At the PBEsol level, ordered Cd0.5Zn0.5S0.75Se0.25 (space group P3m1) shows a C13 of 45.06 GPa, a C33 of 124.7 GPa and a C44 of 16.13 GPa.